{"compound": "tetragonal FeCo2Ni9", "space_group": "P4/mmm", "method": "EAM (force field)", "single-crystal elastic constant C44 [GPa]": 119.0, "ν_VRH": 0.308, "longitudinal wave velocity of the polycrystalline aggregate [km/s]": 5.586, "aggregate shear-wave velocity V_S [km/s]": 2.944, "Debye temperature Θ_D from the average sound velocity [K]": 440.7}